Within r²SCAN+rVV10, a free-standing (001) slab of polar orthorhombic (Pca21) Hf0.5Zr0.5O2 with 6 cation layers (polar axis c, Hf and Zr in alternate planes, with 1 × (O added as a peroxide) on each face per 26 Å² cell, faces named by its polarization as cut) (remark: not checked against measurements; the film left that phase as it relaxed, and what it became depends on the search) is found to have a ⟨M–O⟩ bond length of 2-coordinated O at the positive polar (P⁺) termination of 2.03 Å, an average Bader charge of O_2c on the P+ surface of -1.26 e, a ⟨M–O⟩ bond length of 3-coordinated O at the positive polar (P⁺) termination of 2.05 Å, an average Bader charge of O_3c on the P+ surface of -1.27 e, a ⟨M–O⟩ bond length of 4-coordinated O at the positive polar (P⁺) termination of 2.24 Å and an average Bader charge of O_4c on the P+ surface of -1.36 e.